DFT results

| compound | space group | case | functional | maximum long-time d-shell magnetic moment in the paramagnetic phase [μ_B] | maximum instantaneous local moment of a d shell [μ_B] |
|---|---|---|---|---|---|
| rhombohedral Mn2GaLiO6 | No. 146 | - | PBEsol+DMFT | 2.951 | 3.154 |
| ScFe4As2 | P42/mnm | (001) surface, 9.3 Å film | PBEsol+DMFT | 2.104 | 2.483 |
| rhombohedral TcCl3 | No. 166 | - | PBEsol+DMFT | 0.012 | 1.744 |
| tetragonal NiCo2Ru | No. 123 | ruthenium-site gold, 12.5% Au | PBEsol+DMFT | 0.904 | 1.671 |